Computed values

formula  symmetry  system  functional  remark  spin-up minus spin-down p occupation in the atom's PAW sphere [electrons]
HfZrO4  Pc  point defect Zn_Hf, polar orthorhombic phase, Hf and Zr in alternate (001) planes, charge -1, spin 1/2, about C1 symmetry, nucleus: O with 2 Zr at 2.05 to 2.14 Å and 1 Hf at 2.15 Å, 2.77 Å from the atom with the most spin  HSE06 hybrid DFT  this charge is never the stable one  0.021
hafnon (HfSiO4)  -  point defect Ni_Hf, charge 0, spin 1, about C1 symmetry, nucleus: O with 1 Si at 1.62 Å, 1 Ni at 2.12 Å and 1 Hf at 2.17 Å, 2.12 Å from the atom with the most spin  HSE06 hybrid DFT  -  0.023
monoclinic HfO2  P21/c  Ca on Hf's site next to Nb on Hf's site, charge 0, spin 1/2, about C1 symmetry, nucleus: O with 2 Hf at 2.09 to 2.21 Å and 1 Ca at 2.27 Å, with the most spin  HSE06 hybrid DFT  this charge is never the stable one  0.667
β-Ga2O3  -  Cl_O-Li_Ga, charge +1, spin 1, on the Ga site with 4 O at a mean 1.84 Å and the O site with 3 Ga at a mean 1.91 Å, about Cs symmetry, nucleus: O with 1 Li at 1.84 Å and 2 Ga at 1.89 to 1.99 Å, with the most spin, mean of 2 alike  HSE06 hybrid DFT  -  0.639
quartz (SiO2)  P3_221  Hf_Si-Cu_i, charge +2, spin 1/2, about C1 symmetry, nucleus: O with 1 Si at 1.65 Å, 1 Hf at 2.00 Å and 1 Cu at 2.08 Å, 2.08 Å from the atom with the most spin  HSE06 hybrid DFT  -  0.048
monoclinic ZrO2  -  Sc_Zr-V_O, charge 0, spin 1/2, on the O site with 3 Zr at a mean 2.09 Å, about C1 symmetry, nucleus: O with 2 Zr at 2.03 to 2.06 Å and 1 Sc at 2.13 Å, 3.62 Å from the atom with the most spin  HSE06 hybrid DFT  -  0.010
AlN  -  Ca_Al-Sc_Al, charge 0, spin 1/2, about C1 symmetry, nucleus: N with 4 Al at 1.85 to 1.90 Å, 2.78 Å from the atom with the most spin  HSE06 hybrid DFT  -  0.048
alpha-Al2O3  -  point defect Rh_i, charge 0, spin 1/2, about C1 symmetry, nucleus: O with 4 Al at 1.82 to 2.20 Å and 1 Rh at 2.10 Å, 2.1 Å from the atom with the most spin  HSE06 hybrid DFT  -  0.043
rutile SnO2  P4_2/mnm  N_O-N_O, charge 0, spin 1, about C2h symmetry, nucleus: N with 3 Sn at 2.10 to 2.11 Å, part of the defect and with the most spin, mean of 2 alike  HSE06 hybrid DFT  -  0.586
β-Si3N4  P6_3/m  point defect Pb_Si, charge -1, spin 1/2, about Cs symmetry, nucleus: N with 2 Si at 1.66 Å and 1 Pb at 2.12 Å, 2.12 Å from the atom with the most spin  HSE06 hybrid DFT  this charge is never the stable one  0.073
cubic Y2O3  Ia-3  Ge on Y's site next to Ge on Y's site, charge +1, spin 1/2, on the Y site with 6 O at a mean 2.28 Å and the Y site with 6 O at a mean 2.28 Å, about C1 symmetry, nucleus: O with 1 Ge at 1.82 Å and 2 Y at 2.26 to 2.32 Å, 1.82 Å from the atom with the most spin  HSE06 hybrid DFT  this charge is never the stable one  0.073
GaN  -  point defect Ag_Ga, charge -1, spin 1/2, about C3v symmetry, nucleus: N with 3 Ga at 1.92 to 1.93 Å and 1 Ag at 2.14 Å, with the most spin  HSE06 hybrid DFT  -  0.275